First-principles data

Task: estimate the DFT (r2SCAN) result for Sb on Si's site at the 90° Shockley partial in Si (space group Fd-3m) (Burgers vector 1/6⟨112⟩, line along ⟨110⟩, glide plane (111), core structure: glide set, with the double-period reconstruction, one defect per 15.4 Å of line).
Answer: nearest-neighbor distance of Sb in bulk, q = +1 2.56 Å and net charge on the antimony atom from Löwdin population analysis, for the bulk defect with total charge +1 0.34 e

Task: estimate the DFT (PBEsol) result for substitutional Sb on the Cu site at the 1/2⟨110⟩ 60° dislocation in Cu (copper) (space group Fm-3m, #225) (slip vector 1/2⟨110⟩ on (111), line sense along ⟨110⟩, one defect per 7.6 Å of dislocation length).
Answer: dNN(Sb) at the dislocation core 2.56 Å, net charge of Sb at the dislocation core from Löwdin population analysis -0.73 e, separation between the most favourable binding site and the centre of the dislocation core 3.5 Å and Voronoi excess volume of its most favourable core site before segregation 5.9 %